Computed values

Q: What does ωB97X-D3(BJ) give for the transition state of the gas-phase insertion WO2Cl2 + GeH2 → WO2(GeH2Cl)Cl (singlet path, step 2 of 2)?
A: The abs(ν_imag) is 44 cm⁻¹ and the net Hirshfeld charge on the first reactant moiety is -0.19 e.

Task: estimate the ωB97X-V result for the transition state of the gas-phase reaction Mo(CO)5 + Si(OH)3(Si(OH)3) → Mo(Si(OH)3)2(CO)5 (singlet path; second reactant: a molecular model of an oxygen vacancy, which is an Si-Si bond; surface modeled: silica).
Answer: abs(ν_imag) 88 cm⁻¹ and net Hirshfeld charge on the first reactant moiety -0.04 e

Task: estimate the ωB97X-D3(BJ) result for the transition state for the insertion reaction Sn(CH3)4 + SiCl2 → Sn(SiCl2CH3)(CH3)3 in the gas phase (singlet path).
Answer: abs(ν_imag) 299 cm⁻¹ and net Hirshfeld charge on the first reactant moiety 0.22 e

Q: What does ωB97X-D3(BJ) give for the TS of the protolysis Pt(CH3O)(CH3)(CO)2(g) + CH3OH(g) → Pt(CH3O)2(CO)2(g) + CH4(g) (singlet path)?
A: The abs(ν_imag) is 1522 cm⁻¹ and the net Hirshfeld charge on the first reactant moiety is 0.18 e.

Q: What does ωB97X-D3(BJ) give for the transition state of the gas-phase ligand exchange Ir(Me-amd)(CO)2 + SiH2Cl2 → IrCl(CO)2 + SiH2ClN(C(CH3)(NCH3))(CH3) (singlet path; Me-amd: N,N'-dimethylacetamidinate)?
A: The abs(ν_imag) is 69 cm⁻¹ and the net Hirshfeld charge on the first reactant moiety is 0.43 e.

Q: What does ωB97X-D3(BJ) give for the transition state of the gas-phase ligand metathesis of WO2Cl2 with SiF4 yielding WO2ClF and SiClF3 (singlet path)?
A: The abs(ν_imag) is 61 cm⁻¹ and the net Hirshfeld charge on the first reactant moiety is 0.14 e.

Task: estimate the ωB97X-D3(BJ) result for the transition state of the gas-phase protolysis Sc(acac)3 + HI → Sc(acac)2I + Hacac (singlet path, step 1 of 2; Hacac: acetylacetone (enol), acac: acetylacetonate).
Answer: abs(ν_imag) 596 cm⁻¹ and net Hirshfeld charge on the first reactant moiety 0.22 e

Task: estimate the ωB97X-D3(BJ) result for the transition state of the gas-phase abstraction Ru(cymene)(chd) + OH → Ru(cyclo[C(CH(CH2)(CH3))CHCHC(CH3)CHCH])(chd) + H2O (doublet path; chd: 1,3-cyclohexadiene, cymene: p-cymene).
Answer: abs(ν_imag) 869 cm⁻¹, net Hirshfeld charge on the first reactant moiety 0.11 e and integrated spin density on the atoms of reactant 1 0.37

Q: What does ωB97X-D3(BJ) give for the transition state of the gas-phase addition MoO2Cl2 + H2S → MoO(OH)(SH)Cl2 (singlet path)?
A: The abs(ν_imag) is 1503 cm⁻¹ and the net Hirshfeld charge on the first reactant moiety is -0.07 e.

Task: estimate the ωB97X-D3(BJ) result for the transition state of the gas-phase silylation Rh(EtCp)(cod) + SiH4 → Rh(SiH3)(cod) + EtCpH (singlet path, step 2 of 2; EtCpH: 1-ethylcyclopentadiene, cod: 1,5-cyclooctadiene).
Answer: abs(ν_imag) 812 cm⁻¹, Rh–H distance for the extra bond between the two reactants 1.55 Å, Mayer bond order of the additional Rh–H bond between the two reactants 0.62 and net Hirshfeld charge on the first reactant moiety 0.14 e

Q: What does ωB97X-D3(BJ) give for the transition state of the gas-phase reaction Ru(C2H5)Cp(CO)2 + SiCl(OSiH3)3 → Ru(C2H5)Cl(CO)2 + Si(OSiH3)3(cyclo[CHCHCHCHCH]) (singlet path; second reactant: a molecular model of a chloride; surface modeled: silica)?
A: The abs(ν_imag) is 66 cm⁻¹ and the net Hirshfeld charge on the first reactant moiety is 0.52 e.

Q: What does ωB97X-D3(BJ) give for the transition state of the gas-phase ligand exchange IrCl3 + SiH(CH3)3 → IrHCl2 + SiCl(CH3)3 (triplet path, step 2 of 2)?
A: The abs(ν_imag) is 146 cm⁻¹, the Ir–Si distance for the extra bond between the two reactants is 2.68 Å, the Mayer bond order of the additional Ir–Si bond between the two reactants is 0.42, the net Hirshfeld charge on the first reactant moiety is -0.23 e and the integrated spin density on the atoms of reactant 1 is 1.97.

Q: What does ωB97X-D3(BJ) give for the transition state of the gas-phase abstraction Ru(CH2CHCHCH2)(PhEt) + NH2 → Ru(cyclo[C(CHCH3)CHCHCHCHCH])(CH2CHCHCH2) + NH3 (doublet path; PhEt: ethylbenzene)?
A: The abs(ν_imag) is 1817 cm⁻¹, the net Hirshfeld charge on the first reactant moiety is 0.08 e and the integrated spin density on the atoms of reactant 1 is 0.45.

Q: What does ωB97X-D3(BJ) give for the transition state of the gas-phase protolysis MoI4 + N2H4 → Mo(NH2NH)I3 + HI (triplet path)?
A: The abs(ν_imag) is 700 cm⁻¹, the net Hirshfeld charge on the first reactant moiety is -0.25 e and the integrated spin density on the atoms of reactant 1 is 1.95.

Q: What does B3LYP-D4/C-PCM give for the first transition state for cleavage of the Al–N bond in the AlN cluster model Al(OH)2(H2O)-NHAl(OH)2(H2O) by H2PO4⁻ in aqueous solution (3 further explicit waters, etchant at 1 mol/L, a path on which the metal first binds the new group; at this point: Al-O forms)?
A: The magnitude of the unstable-mode frequency is 100 cm⁻¹, the length of the forming Al–O bond is 2.451 Å and the angle between the forming bond and the leaving-group bond is 81 deg.

Q: What does ωB97X-D3(BJ) give for the oxidative addition (OA) saddle point of the gas-phase reaction NiCl2 + N2H4 → Ni(NH2)2Cl2 (triplet path, step 2 of 2) (remark: spin-contaminated)?
A: The abs(ν_imag) is 183 cm⁻¹, the net Hirshfeld charge on the first reactant moiety is -0.47 e and the integrated spin density on the atoms of reactant 1 is 1.87.

Q: What does ωB97X-D3(BJ) give for the transition state of the gas-phase protolysis Pt(acac)2 + (CH3)2NNH2 → Pt(CH3N(CH3)NH)(acac) + Hacac (singlet path; Hacac: acetylacetone (enol), acac: acetylacetonate)?
A: The abs(ν_imag) is 142 cm⁻¹, the Pt–H distance for the extra bond between the two reactants is 2.18 Å, the Mayer bond order of the additional Pt–H bond between the two reactants is 0.18 and the net Hirshfeld charge on the first reactant moiety is 0.15 e.

Q: What does ωB97X-D3(BJ) give for the transition state of the gas-phase abstraction NbH3Cp2 + CH3 → NbH2Cp2 + CH4 (doublet path)?
A: The abs(ν_imag) is 230 cm⁻¹, the net Hirshfeld charge on the first reactant moiety is 0.02 e and the integrated spin density on the atoms of reactant 1 is 0.17.

Task: estimate the ωB97X-D3(BJ) result for the TS of the protolysis SiBr3I(g) + HI(g) → SiBr2I2(g) + HBr(g) (singlet path).
Answer: abs(ν_imag) 445 cm⁻¹, Br–I distance for the extra bond between the two reactants 3.31 Å, Mayer bond order of the additional Br–I bond between the two reactants 0.13 and net Hirshfeld charge on the first reactant moiety 0.03 e

Q: What does ωB97X-V give for the transition state of the gas-phase reaction MoO2(acac)2 + cyclo[NHSiH2NHSiH2] → MoO2(cyclo[NSiH2NHSiH2])(acac) + Hacac (singlet path; second reactant: a molecular model of a silazane ring of two Si; surface modeled: silicon nitride; Hacac: acetylacetone (enol), acac: acetylacetonate)?
A: The abs(ν_imag) is 1014 cm⁻¹ and the net Hirshfeld charge on the first reactant moiety is 0.01 e.

Q: What does ωB97X-D3(BJ) give for the transition state of the gas-phase protolysis Ti(NH2)2CpCl + NH3 → Ti(NH2)3Cp + HCl (singlet path)?
A: The abs(ν_imag) is 116 cm⁻¹ and the net Hirshfeld charge on the first reactant moiety is 0.04 e.

Task: estimate the ωB97X-D3(BJ) result for the TS of the protolysis Rh(NH2)2F4(g) + NH3(g) → Rh(NH2)3F3(g) + HF(g) (quartet path).
Answer: abs(ν_imag) 120 cm⁻¹, net Hirshfeld charge on the first reactant moiety -0.30 e and integrated spin density on the atoms of reactant 1 2.07

Q: What does ωB97X-D3(BJ) give for the oxidative addition (OA) saddle point of the gas-phase reaction CoH(PF3)3 + NH3 → CoH2(NH2)(PF3)3 (quintet path)?
A: The abs(ν_imag) is 440 cm⁻¹, the P–H distance for the extra bond between the two reactants is 1.82 Å, the Mayer bond order of the additional P–H bond between the two reactants is 0.47, the net Hirshfeld charge on the first reactant moiety is 0.03 e and the integrated spin density on the atoms of reactant 1 is 3.33.